Simulation summary

Compound  Space group  System  Method  Remark  Electron work function [eV]
Co3Pd(100) surface  I4/mmm, No. 139  film thickness 3.6 Å  HISS  doubtful: the result may owe much to the strain of another method's geometry  4.52
La4In2O(100) surface  I4/mmm, No. 139  film thickness 12.2 Å  HSE03  -  2.68
Mn2CoZn(110) surface  F-43m, No. 216  film thickness 8.0 Å  TASK  doubtful  4.00
dihafnium silicide(100) surface  I4/mcm, No. 140  film thickness 9.8 Å  DFT-HSE06  -  2.80